Task: estimate the ωB97X-D3(BJ) result for gaseous SbEt2⁻ (singlet, anion of: diethylantimony).
Answer: r(Sb-C) (center to ligand) 2.195 Å and C-Sb-C bond angle 93 degrees

Q: What does r2SCAN+rVV10 give for HfCp(NMe2)3 adsorbed on bare monoclinic ZrO2(-111) (coverage 0.75 × 10¹⁴ cm⁻², molecular state)?
A: The adsorbate net charge from Bader analysis is 0.09 e and the vacuum energy level shift on adsorption is -0.58 eV.